When the gas-phase reaction Zn(NEt2)2 → ZnH(NEt2) + EtN=CHMe is calculated with CCSD(T)//PBE0-D3(BJ) (remark: not checked against measurements), the single-step enthalpy barrier at 298 K is 175.4 kJ/mol.
We ran HSE06 on r2SCAN+rVV10 geometries on polar orthorhombic (Pca21) Hf0.5Zr0.5O2 with Gd on 6.25% of the cation sites and compensating vacancies on 1.56% of the O sites (-1% biaxially strained (001) film, disorder represented by a single Hf15Zr15Gd2O63 SQS, concerted polarization flip, polar and spacer layers exchanging roles) (remark: not checked against measurements) and found that its ferroelectric switching barrier is 48.5 meV per formula unit.
When the silylation channel of the gas-phase BCl3 + SiH4 reaction leading to BCl2SiH3 + HCl is calculated with transition-state theory with Eckart tunneling on PW6B95-D3(BJ)//ωB97X-D3(BJ) (remark: not checked against measurements), the log10 of the bimolecular rate constant in cm³/(molecule·s) at 100 °C (high-pressure limit) is -37.7, the log10 of the bimolecular rate constant in cm³/(molecule·s) at 200 °C (high-pressure limit) is -32.3, the log10 of the bimolecular rate constant in cm³/(molecule·s) at 300 °C (high-pressure limit) is -28.7 and the log10 of the bimolecular rate constant in cm³/(molecule·s) at 400 °C (high-pressure limit) is -26.2.
We ran DFT (r2SCAN) on an O atom (bonded to 1 In and 2 Ga; 2.97 Å from the defect) (the lower in shift of 2 such) at an O vacancy holding one H (charge +1; as H on metal; the missing O was bonded to 2 In and 1 Ga; nearest metals Ga at 1.8 Å, In at 2.2 Å, In at 3.0 Å, Ga at 3.7 Å and Ga at 3.7 Å) in amorphous InGaZnO4 (remark: not checked against measurements; a learned potential made the glass; without the cell's charged background, about 0.2 eV higher per unit of positive charge; with the core hole its sign may differ) and found that its initial-state oxygen 1s core-electron binding energy minus its mean value in the film without defects is 0.06 eV and its ΔE_B(O 1s, initial state) with respect to the same site in the defect-free cell is 0.06 eV.
We ran transition-state theory on HSE06-D3(BJ)//r2SCAN+rVV10 on the reaction O-H* + WCl5 → O-WCl4* + HCl at a full inhibitor layer of bis(dimethylamino)dimethylsilane (bound by SiMe2(NMe2)2 + H* → SiC4H12N* + C2H7N; 2.1 per nm²) on amorphous SiO2 with 4.1 OH per nm² (1.45 nm² cell, gas at 10 Pa) (remark: not checked against measurements; an unconfirmed saddle; one patch of a glass that a learned potential made; the slab has a lower form; with estimated vibrations) and found that its Arrhenius activation energy at 400 °C, relative to the adsorbed state is 1.14 eV, its log10(k/s⁻¹) from the adsorbed state at 400 °C is 4.7, its log10 of the reverse rate constant in s⁻¹ at 400 °C is 11.5 and its log10 of the probability of reaction per gas-surface collision at 400 °C is -5.1.
We ran r2SCAN on HSE06 geometries on the V_Ga-H_i complex in wurtzite gallium nitride (P63mc, No. 186) (charge 0, spin 1, about Cs symmetry, nucleus: N with 3 Ga at 1.88 to 1.89 Å, 3.41 Å from the atom with the most spin) (remark: in a test radical the isotropic part was over 25% off the all-electron value) and found that its a_iso(¹⁴N) is 12.5 MHz and its ¹⁴N dipolar HFCC A_dip (A∥ = A_iso + 2A_dip) is 4.32 MHz.
We ran rev-vdW-DF2//r2SCAN+rVV10 on the reaction Hf* + 4 Cl* + 4 CH4(g) → Hf vacancy + Hf(CH3)4(g) + 4 HCl(g) at a top Hf atom (originally bonded to 4 O and 3 Cl) on HfO2(-111) (monoclinic, chlorinated surface, 9.2 Cl/nm²) (1.31 nm² supercell) (remark: r2SCAN+rVV10 missed its lab check on which materials etch; includes the strain of a crowded layer; may include a rearrangement of the surface) and found that its overall reaction energy, normalized per atom removed is 9.57 eV.
We ran DFT (r2SCAN) on an O atom (neighbours Zn at 1.93 Å (which has 4 O), Zn at 1.96 Å (4 O), Zn at 1.98 Å (4 O), Zn at 2.07 Å (4 O); 2.62 Å from the defect) at interstitial H (charge 0; as H on metal; nearest metals Zn at 1.7 Å, Zn at 1.8 Å, Zn at 2.1 Å, Zn at 3.0 Å and Zn at 3.1 Å) in amorphous In-Zn oxide (In:Zn = 1:5) (remark: a learned potential made the glass; the structure isn't a minimum in HSE06; this form is never the stable one in HSE06) and found that its l = 0 component of the spin population in the atom's PAW augmentation sphere is 0.002 electrons and its p-projected spin density integrated over the atomic PAW sphere is 0.088 electrons.